DFT results

PET-MAD-S 1.6+D3(BJ) (machine-learned potential) gives AgInSeS (#24) (+2% (010) biaxial strain) an atomic volume of 25.9 Å^3/atom.